AuCu (space group Pm-3m), (110) surface plane, 6.5-Å-thick slab by EAM (force field) → surface energy σ 1.3 J/m2
LaYAgCu (space group P4mm), (110) surface plane, 10.0-Å-thick slab by r²SCAN → surface energy σ 0.9 J/m2
Ni2Si (space group P-62m), (10-10) surface plane, 16.6-Å-thick slab by r²SCAN → surface energy σ 2.3 J/m2
Ca2PtAu (space group Amm2), (010) surface plane, 7.8-Å-thick slab by HSE (remark: doubtful: it includes the strain energy of another functional's geometry) → surface energy σ 0.9 J/m2
tetragonal TlS (space group I4/mcm), (101) surface plane, 5.1-Å-thick slab by r²SCAN → surface energy σ 0.2 J/m2
Co2AgAl4 (space group R3m), (11-20) surface plane, 5.6-Å-thick slab by PET-OMat-S (machine-learned potential) → surface energy σ 1.3 J/m2
La2H5 (space group I4_1/amd), (110) surface plane, 3.9-Å-thick slab by HISS (remark: doubtful: it includes the strain energy of another functional's geometry) → surface energy σ 0.8 J/m2
Y2CuAl3 (space group Cm), (010) surface plane, 8.9-Å-thick slab by r2SCAN+SOC → surface energy σ 1.4 J/m2
LaVO4 (space group I4_1/a), (001) surface plane, 11.9-Å-thick slab by WC (remark: doubtful: it includes the strain energy of another functional's geometry) → surface energy σ 0.7 J/m2
FeCoPt2 (space group Cm), (010) surface plane, 8.0-Å-thick slab by GGA-PBEsol → surface energy σ 2.4 J/m2
Au4AgSn (space group C2/m), (100) surface plane, 9.6-Å-thick slab by GGA-PBEsol → surface energy σ 0.8 J/m2
RhPtPd2Ga2 (space group Pmc2_1), (110) surface plane, 10.8-Å-thick slab by GGA-PBEsol → surface energy σ 2.0 J/m2
CaAuBi2 (space group I4/mmm), (100) surface plane, 4.7-Å-thick slab by r²SCAN → surface energy σ 0.4 J/m2
CaMnNiP2 (space group I-4m2), (100) surface, 5.7 Å film by MACE-MPA-0 (machine-learned potential) → surface energy σ 1.4 J/m2
ordered Cd0.6Hg0.4S0.6Se0.4 (space group C2), (100) surface plane, 18.8-Å-thick slab by HSE → surface energy σ 0.5 J/m2
Ti2CAs (space group R-3m), (11-20) surface plane, 7.9-Å-thick slab by BEEF-vdW (remark: doubtful: it includes the strain energy of another functional's geometry) → surface energy σ 1.8 J/m2